crystal  space group  method  result
Cd$_2$OS  #122  MACE-MPA-0 (machine-learned potential)  elastic constant C44 30.60 GPa; Poisson's ratio (Hill average) 0.385; longitudinal speed of sound in a polycrystal 4.189 km/s; transverse speed of sound in a polycrystal 1.811 km/s; elastic Debye temperature 220.8 K
Zr$_2$PdGe$_2$  #127  GGA-PBEsol  elastic constant C44 109.2 GPa; Poisson's ratio (Hill average) 0.277; longitudinal speed of sound in a polycrystal 5.585 km/s; transverse speed of sound in a polycrystal 3.103 km/s; elastic Debye temperature 396.7 K
WRu$_4$  #87  PET-OMat-S (machine-learned potential)  elastic constant C44 204.7 GPa; highest zone-centre vibration of the computed cell 191.0 cm⁻¹; Poisson's ratio (Hill average) 0.276; longitudinal speed of sound in a polycrystal 5.972 km/s; transverse speed of sound in a polycrystal 3.323 km/s; elastic Debye temperature 454.0 K
Rh$_3$Pt$_{12}$Cu  #123  PET-OMat-S (machine-learned potential)  elastic constant C44 85.82 GPa; Poisson's ratio (Hill average) 0.365
HfPdCu  #123  MACE-MPA-0 (machine-learned potential)  elastic constant C44 65.22 GPa; Poisson's ratio (Hill average) 0.315
CaYNi$_2$As$_2$  #164  PET-OMat-S (machine-learned potential)  elastic constant C44 38.27 GPa; Poisson's ratio (Hill average) 0.291
MgPt$_8$  #139  EAM (force field)  elastic constant C44 70.63 GPa; Poisson's ratio (Hill average) 0.396; longitudinal speed of sound in a polycrystal 4.038 km/s; transverse speed of sound in a polycrystal 1.673 km/s; elastic Debye temperature 227.0 K
Y3Pd2Ga3Ge  P-62m  PET-OMat-S (machine-learned potential)  elastic constant C44 33.61 GPa; Poisson's ratio (Hill average) 0.325; longitudinal speed of sound in a polycrystal 4.172 km/s; transverse speed of sound in a polycrystal 2.125 km/s; elastic Debye temperature 259.8 K